DFT results

Formula  Functional  Result
GdB<sub>6</sub>/InAs(110) metal-semiconductor junction  r²SCAN  interfacial energy σ 0.78 J/m2
BaTiO<sub>3</sub>(010) [Amm2]/TlCl(100) [Pm-3m]  r²SCAN+rVV10 with HSE06 band edges  VBO (BaTiO<sub>3</sub> − TlCl) -2.01 eV; CBO (BaTiO<sub>3</sub> − TlCl) -0.76 eV